Compound	Space group	System	Method	Remark	Result
Cs$_{2}$SrCd$_{2}$S$_{4}$	C2/m	constrained to the Cs$_{2}$SrZn$_{2}$S$_{4}$ lattice	PBEsol	-	static permittivity 9.4
LaAlTa$_{2}$O$_{8}$	P2/m	-	r2SCAN	-	hole mass (harmonic mean over directions) 2.252 m_e
RbMgAsBrCl$_{5}$	P1	-	r2SCAN	-	highest zone-centre vibration of the computed cell 311.7 cm⁻¹; energy of mixing from RbMgAsCl6 and RbMgAsBr6 in the P312 structure -1.076 meV/atom
Li2AlBSe4	I-4	-	LDA	-	energy of formation -0.81 eV per atom
Si$_{3}$CGe$_{2}$	I-4m2	uniaxial [110] strain of -2.4%	r2SCAN	without LO-TO splitting	top optical phonon 597 cm⁻¹
AlInSSe$_{2}$	Cc	-	PBEsol	-	volume 25.6 Å³ per atom
KBiF₄	P4/mmm	-	r2SCAN	-	hole mass (harmonic mean over directions) 3.661 m_e
double perovskite LiLa$_{2}$NbO$_{6}$	-	-1% isotropic strain within the (001) plane	r2SCAN	-	volume 12.8 Å³ per atom
SrPtTeO$_{6}$	P312	-1.5% isotropic strain within the (0001) plane	PBEsol	-	energy relative to the unstrained cell 5.301 meV/atom; mean in-plane stress, positive in tension -4.027 GPa
In$_{3}$Al$_{2}$As$_{3}$Bi$_{2}$	R3m	-	HSE06	-	calculated band gap 0.00 eV
Cd$_{3}$Zn$_{2}$Se$_{2}$Te$_{3}$	Imm2	-1% isotropic strain within the (010) plane	PET-OMat-S (machine-learned potential)	-	energy relative to the unstrained cell 1.443 meV/atom; mean in-plane stress, positive in tension -0.739 GPa
Fe$_{3}$NiB$_{2}$	Fmm2	-	SevenNet-l3i5 (machine-learned potential)	-	volume 9.0 Å³ per atom